First-principles data

Within PBEsol, a neutral Ru-on-Ti antisite (RuTi) (site 2 of 4) in tetragonal Ru2Ti3 in P4/mmm (40-atom simulation cell, Ru-rich chemical potentials) is found to have a formation enthalpy of -1.93 eV. Within r²SCAN, a neutral S-site vacancy (VS) (site 3 of 3) in monoclinic Ca6S5 in C2/m (33-atom simulation cell, S-rich chemical potentials) is found to have a formation enthalpy of 5.28 eV. Within r2SCAN+D3(BJ), a neutral Sn-site vacancy (VSn) (site 3 of 3) in trigonal Sn3TiS6Se2 in P3m1 (36-atom supercell, referenced to the pure elements) is found to have a formation enthalpy of 4.82 eV. A neutral native Ru interstitial (Ru_i) in rhombohedral CoRuTa2Si2 in R-3m (24-atom supercell, referenced to the pure elements) was studied in HSE06 (remark: doubtful: it includes the strain energy of another functional's geometry), where its formation enthalpy equals -2.92 eV. A neutral As-site vacancy (VAs) (site 2 of 7) in monoclinic Al5In3PAs7 in Pm (32-atom supercell, referenced to the pure elements) was studied in PBEsol, where its formation enthalpy equals 3.05 eV. A neutral O vacancy (site 3 of 4) in V3SnO8 in P2 (24-atom cell, from the pure elements) was studied in r²SCAN, where its formation enthalpy equals 4.14 eV. A neutral Si-site vacancy (VSi) in orthorhombic Ta2SiGe in Pmm2 (32-atom supercell, referenced to the pure elements) was studied in r²SCAN, where its formation enthalpy equals 2.31 eV. Within r2SCAN+D4, a neutral As-site vacancy (VAs) (next to 3 Ga and 1 In) in trigonal Ga3InN2As2 in P3m1 (32-atom supercell, referenced to the pure elements) (remark: doubtful: it includes the strain energy of another functional's geometry) is found to have a formation enthalpy of 0.64 eV. Within LDA, a neutral native Al interstitial (Al_i) in rhombohedral Al7P5As2 in R3m (56-atom supercell, referenced to the pure elements) (remark: doubtful: it includes the strain energy of another functional's geometry) is found to have a formation enthalpy of 3.20 eV. A neutral Li-site vacancy (VLi) in rhombohedral Ti2ScLiO6 in R3 (40-atom supercell, referenced to the pure elements) was studied in r²SCAN, where its formation enthalpy equals 5.76 eV. Within LDA, a neutral Al-on-Ga antisite (AlGa) (site 4 of 4) in rhombohedral AlGa4As4Sb in R3m (30-atom supercell, referenced to the pure elements) (remark: doubtful: it includes the strain energy of another functional's geometry) is found to have a formation enthalpy of -0.33 eV. A neutral Se vacancy (site 1 of 4) in Cd3ZnSe4 in Pm (32-atom cell, from the pure elements) was studied in vdW-DF3-opt1 (remark: doubtful: it includes the strain energy of another functional's geometry), where its formation enthalpy equals 2.76 eV. A neutral Ca-site vacancy (VCa) (4-fold site) in rhombohedral Pd2Ca3 in R-3 (30-atom simulation cell, Ca-rich chemical potentials) was studied in BEEF-vdW (remark: doubtful: it includes the strain energy of another functional's geometry), where its formation enthalpy equals 1.95 eV. A neutral native Rb interstitial (Rb_i) in triclinic CuRb4Si2O7 in P-1 (28-atom supercell, referenced to the pure elements) was studied in PBEsol, where its formation enthalpy equals -0.07 eV. Within PBEsol, a neutral Au interstitial in PtAu2 in I4/mmm (27-atom cell, Pt-rich) (remark: doubtful) is found to have a formation enthalpy of 6.72 eV. A neutral Te-site vacancy (VTe) (site 2 of 4) in a sheet of Sb6SeTe8 (30-atom supercell, referenced to the pure elements) was studied in r²SCAN, where its formation enthalpy equals 1.22 eV.